Calculated properties

ferroelectric Pca2_1 Hf0.5Zr0.5O2(001) film sandwiched between Ta-terminated TaN(111) electrodes under short-circuit conditions, 8 cation planes thick, ordered alloy, rock-salt TaN strained to fit the film, abrupt single-domain model, polarization counted from cubic fluorite, with 1/2 O removed and 1/2 N added for each outermost cation at its top interface, polarized away from the top interface | PBEsol on r²SCAN+rVV10 geometries (remark: not checked against measurements; an electrode reconstructed) | out-of-plane internal field E_int in the film (positive if parallel to the polarization): 2.4 MV/cm
gaseous CrOF, name: fluorooxochromium | binary-encounter-Bethe (BEB) theory on G0W0 levels//ωB97X-D3(BJ) (remark: not checked against measurements) | ⟨σ_ion v⟩ for Maxwellian electrons at kT_e = 2 eV: 9.1e-17 m³/s | ⟨σ_ion v⟩ for Maxwellian electrons at kT_e = 3 eV: 8.5e-16 m³/s | ⟨σ_ion v⟩ for Maxwellian electrons at kT_e = 5 eV: 6.2e-15 m³/s | ⟨σ_ion v⟩ for Maxwellian electrons at kT_e = 10 eV: 3.6e-14 m³/s
the aqueous oxidation of the Si-Si bond of SiH(SiH3)F-SiH3 (a cluster model of silicon) by H2O2 with HF, 3 further explicit waters, etchant at 1 mol/L, its parts already together, multistep oxidation | r²SCAN-D4/SMD//B3LYP-D4 (remark: this method missed its lab check) | Gibbs free energy of the intermediate (adduct) relative to the separated reactants at 25 °C: 36.1 kJ/mol | relative free energy of TS2 with respect to the isolated reactants (2 Si-O bonds formed, Si-Si and O-O bonds broken, at 25 °C): 46.2 kJ/mol | ΔGPC relative to isolated reactants (T = 25 °C): -506.0 kJ/mol
splitting of surface-bound SiH2Cl2 into adsorbed SiHCl2 and one hydrogen adatom on the silicon-terminated (111) face of NiSi2 precovered with 8.7 chlorine atoms per square nanometer, A = 1.15 nm² | rev-vdW-DF2 (remark: the surface itself rearranges) | TS Si···H distance (bond cleavage): 2.12 Å | rigid-slab imaginary frequency at the first-order saddle point, given as a positive number: 833 cm⁻¹ | Q_ads^TS (Bader, net): -0.33 e | ΔZPE‡ (forward): -0.07 eV
conversion of adsorbed Rh(CH2CHCH2)3 and adsorbed hydrogen into adsorbed Rh(CH2CHCH2)2 and adsorbed CH3CHCH2 on Rh(111) | harmonic transition-state theory on optB88-vdW//rev-vdW-DF2 (remark: the same calculation in rev-vdW-DF2 missed its lab check on barriers; the barrier may be far too high, as the path may not begin at the reactant's lowest pose; only an estimate, as no saddle converged) | log10 of the forward rate coefficient in s⁻¹ per surface site at 200 °C, for unit coverages of the reactants: 5.0 | log10 of the forward rate coefficient in s⁻¹ per surface site at 300 °C, for unit coverages of the reactants: 6.5 | log10 of the forward rate coefficient in s⁻¹ per surface site at 400 °C, for unit coverages of the reactants: 7.5 | log10 of the reverse reaction rate per site in s⁻¹ at unit coverages and 300 °C: -8.0
ferroelectric orthorhombic HfO2, defect pair of a carbon-for-oxygen substitution and hydrogen in an interstitial position (C_O–H_i), charge +3, at a 3-fold site of O, C1 symmetry, local vibrational mode: the 2nd highest of 5, a bend or wag of H across its bond to C | HSE06 at r²SCAN's lattice | wave number within the harmonic approximation: 1381 cm⁻¹
anatase TiO2 [I41/amd], Y on Ti's site, net spin 1 μB at charge 0 and 0 μB at charge -1 | HSE06 hybrid DFT (remark: the same atoms are lower as another defect; such energies were too low in their lab check) | vertical emission energy for radiative capture of an electron by the defect in charge state 0: 1.14 eV
amorphous Si2N2O with 1.7 NH2, 3.4 OH and 3.4 NH per nm², surface O atom (bonded to Si, and to B of the adsorbate; 1.0 Å below the adsorbate-free surface's top heavy atom) beside intact adsorbed BCl3, coverage 0.85 per nm² | HSE06 ΔSCF on r²SCAN+rVV10 geometries (remark: its lab check passed, but had no case like this; one small patch, and a learned potential made the glass; the surface is metastable, as it has a lower form; a bond of the surface opens) | O 1s core ionization energy (relative to the vacuum level of the surface with no adsorbate, calibrated using one experimental peak): 535.94 eV | O 1s relative binding energy (substrate line set to zero): -0.37 eV
c-BAs, titanium in an interstitial position (Ti_i), net charge: +1, number of unpaired electrons: 3 | r2SCAN meta-GGA | shortest Ti–B distance around Ti (×4): 2.16 Å | stretching force constant between titanium and each of its 4 nearest boron atoms: 6.8 eV/Å² | shortest Ti–As distance around Ti (×6): 2.54 Å | stretching force constant between titanium and each of its 6 nearest arsenic atoms: 7.3 eV/Å²
regular Si atom (as a self-trapping site) near the interface of HfO2/SiO2 on Si0.75Ge0.25(001) strained to Si, 2.4 Å inside the amorphous SiO2 layer from interface 1, the top (001) Si0.75Ge0.25 face, 4 O neighbours bonded | TASK (remark: one site in one model; shallow levels aren't counted) | stable charge state for EF from EV to EC in Si0.75Ge0.25: 0.00 e
zinc-blende InAs [F-43m], La on In's site, neutral, 1e20 defects/cm³ | r²SCAN + T-matrix and Boltzmann transport (remark: this method missed its lab check; the host's gap nearly or wholly closes in this functional) | lattice contribution to the thermal conductivity at 200 K: 13.8 W/(m·K) | lattice contribution to the thermal conductivity at 400 K: 7.89 W/(m·K) | lattice contribution to the thermal conductivity at 600 K: 5.53 W/(m·K)
gaseous SnMe(OH)2, name: dihydroxo(methyl)tin | binary-encounter-Bethe (BEB) theory on G0W0 levels//ωB97X-D3(BJ) (remark: not checked against measurements) | ⟨σ_ion v⟩ for Maxwellian electrons at kT_e = 2 eV: 3.3e-16 m³/s | ⟨σ_ion v⟩ for Maxwellian electrons at kT_e = 3 eV: 2.5e-15 m³/s | ⟨σ_ion v⟩ for Maxwellian electrons at kT_e = 5 eV: 1.6e-14 m³/s | ⟨σ_ion v⟩ for Maxwellian electrons at kT_e = 10 eV: 7.9e-14 m³/s